Task: estimate the time-dependent LDA result for NbWCN (space group Pmm2).
Answer: main EELS peak energy (TDDFT) 26.8 eV

Task: estimate the r2SCAN result for GaIBr4Cl4 (space group #1).
Answer: electric field gradient V_zz at the I site 201.41 10²¹ V/m², η_Q(I) 0.01 and highest ¹²⁷I NQR frequency 1005.2 MHz

Task: estimate the r2SCAN+rVV10, from the optical spectrum result for Hg7Sb2 (space group #148).
Answer: Drude plasma frequency 1.96 eV

Q: What does PBEsol, Reuss's bound at 300 K give for Ba2Cu3P4 (space group #72)?
A: The PBEsol Reuss bulk modulus K_R at room temperature is 73.6 GPa.

Q: What does r2SCAN give for ThBi (space group #225)?
A: The r2SCAN resistivity of a square wire of width 8 nm at room temperature is 42.9 uOhm cm.

Task: estimate the r2SCAN with spin-orbit coupling result for Na2SrPb (space group P63/mmc).
Answer: E_inv (r2SCAN, negative for inverted bands) -1.05 eV

Task: estimate the r2SCAN result for Na3LuSb2F12 (space group #143).
Answer: cell volume per atom 13 Å³ per atom

Task: estimate the r2SCAN result for LiN (space group #71).
Answer: formation energy -0.4 eV/atom

Task: estimate the HSE06 result for LiAgF4 (space group #140).
Answer: computed band-gap energy 3.1 eV

Task: estimate the r2SCAN result for ThRhPdH (space group P-6m2).
Answer: cell volume per atom 16 Å³ per atom

Q: What does r2SCAN+D4 give for Y2(CN2)3 (space group C2/m)?
A: The lowest zone-center optical phonon frequency is 112 cm^-1 and the maximum zone-center phonon frequency with LO-TO splitting is 2267 cm^-1.

Task: estimate the PBE result for NiPd2Be2 (space group #139).
Answer: cell volume per atom 11 Å³ per atom

Task: estimate the HSE06+D3 result for InGaS3 (space group #40).
Answer: formation energy -0.8 eV/atom

Task: estimate the r2SCAN result for Ba3N4 (space group #5).
Answer: magnetic moment per atom 0.1 μB/atom

Task: estimate the HSE06 result for InS (space group #139).
Answer: computed band-gap energy 0.6 eV
In experiments on InS (β, orthorhombic, Pnnm), the band gap is 2.07 eV (indirect).

Task: estimate the PBEsol with the coupling to phonons result for ZrTcSi (space group #189).
Answer: linear specific heat coefficient 2.27 mJ/(mol K²)

Task: estimate the PBEsol result for ScIrH (space group #51).
Answer: electrical resistivity at 300 K 11 uOhm cm

Q: What does r2SCAN give for Ca2WH7 (space group #12)?
A: The cell volume per atom is 11 Å³ per atom.

Task: estimate the HSE06 result for Cd3Se2Br2 (space group P-4m2).
Answer: computed band-gap energy 2.3 eV

Task: estimate the r2SCAN+rVV10 result for Mg2Os(CN)6 (space group #71).
Answer: wavenumber of the softest optical phonon 34 cm^-1, maximum zone-center phonon frequency with LO-TO splitting 2238 cm^-1, total bandwidth of hyperbolic dispersion 293 cm^-1 and frequency of the softest polar mode 173 cm^-1

Q: What does r2SCAN give for CsHgScSe3 (space group Cmcm)?
A: The ε_∞ is 6.23, the lowest zone-center optical phonon frequency is 31 cm^-1, the maximum zone-center phonon frequency with LO-TO splitting is 256 cm^-1, the total bandwidth of hyperbolic dispersion is 190 cm^-1 and the frequency of the softest polar mode is 40 cm^-1.

Q: What does r2SCAN give for cristobalite-type BAsO4 (space group I-4)?
A: The electron DOS mass is 0.66 m0, the smallest principal value of the conduction-band effective mass tensor is 0.62 m0, the effective electron mass m_n* in the direction of largest mass is 0.71 m0, the energy of the next band above the CBM at the same k-point, relative to the CBM is 3.04 eV, the density of states effective mass of holes m_dh is 8.86 m0 and the hole effective mass in the lightest direction is 2.53 m0.

Task: estimate the LDA result for RbBO2 (space group #227).
Answer: formation energy -2.3 eV/atom
When RbBO2 (R-3c) is measured, the formation enthalpy is -971 kJ/mol (298 K).

Q: What does HSE06 give for Sr3PbS4 (space group #47)?
A: The computed E_g^dir is 2.94 eV, the ρ_calc is 4.56 g cm⁻³ and the ΔE vs. competing phases is -1 meV/atom.